| compound | space group | method | calculated bandgap [eV] |
|---|---|---|---|
| K4HgP2 | R-3m, no. 166 | DD-r2SCANH with spin-orbit coupling | 2.36 |